Simulation summary

We ran r2SCAN on ZrMnFe (space group Pm, No. 6) and found that its avg. Bader charge (Zr) is 1.24 e, its avg. Bader charge (Mn) is -0.47 e and its avg. Bader charge (Fe) is -0.77 e.
When τ-Zr$_{2}$Ni$_{21}$B$_{6}$ is calculated with r2SCAN, the avg. Bader charge (Zr) is 1.67 e, the avg. Bader charge (Ni) is -0.08 e and the avg. Bader charge (B) is -0.29 e.